formula; symmetry; system; functional; result
LiMgPtAs; #216; -; r²SCAN; "density ρ 8.198 g/cm³; mean distance to the closest neighbouring atom 2.706 Å; cell parameter a 6.250 Å; average of the 8 shortest interatomic distances from the As site 2.706 Å"
AsCl5; C2/m; at 0.5 GPa; TASK; me* 0.71 m_e